## PtNb2S6 [C2/m, No. 12]
r2SCAN+D3(BJ) results
shortest bond length from Pt to its first coordination sphere: 2.325 angstrom
longest Pt bond length in the first coordination shell: 2.332 angstrom

## Co2Ni3Pt3Al4 [Pm]
DFT (r2SCAN) results
shortest bond length from Pt to its first coordination sphere: 2.535 angstrom
longest Pt bond length in the first coordination shell: 2.778 angstrom

## ordered Mo0.5W0.5Pt2 [C2/m, No. 12]
DFT (r2SCAN) results
shortest bond length from Pt to its first coordination sphere: 2.711 angstrom
longest Pt bond length in the first coordination shell: 2.815 angstrom

## Co4PtNi3 [C2/m]
DFT-PBEsol results
shortest bond length from Pt to its first coordination sphere: 2.498 angstrom
longest Pt bond length in the first coordination shell: 2.567 angstrom

## Fe2Pt3Pd7 [C2/m, No. 12]
DFT-PBEsol results
shortest bond length from Pt to its first coordination sphere: 2.653 angstrom
longest Pt bond length in the first coordination shell: 2.760 angstrom

## Ti2W2CoPt3Si8 [C2/m, No. 12]
DFT-PBEsol results
shortest bond length from Pt to its first coordination sphere: 2.446 angstrom
longest Pt bond length in the first coordination shell: 2.533 angstrom

## Co4Pt3Mn2 [C2/m, No. 12]
DFT-PBEsol results
shortest bond length from Pt to its first coordination sphere: 2.565 angstrom
longest Pt bond length in the first coordination shell: 2.701 angstrom

## Zr3Pt2Si4 [C2/m, No. 12]
DFT (r2SCAN) results
shortest bond length from Pt to its first coordination sphere: 2.336 angstrom
longest Pt bond length in the first coordination shell: 2.604 angstrom

## Zr2Pt2Te3Se5 [Pm, No. 6]
r2SCAN+rVV10 results
shortest bond length from Pt to its first coordination sphere: 2.572 angstrom
longest Pt bond length in the first coordination shell: 2.636 angstrom

## Pt2Co3Ni2Al7 [P2/m, No. 10]
DFT-PBEsol results
shortest bond length from Pt to its first coordination sphere: 2.600 angstrom
longest Pt bond length in the first coordination shell: 2.940 angstrom

## ZrPt2Se6 [C2/m, No. 12]
HSE06+D3 results
shortest bond length from Pt to its first coordination sphere: 2.465 angstrom
longest Pt bond length in the first coordination shell: 2.567 angstrom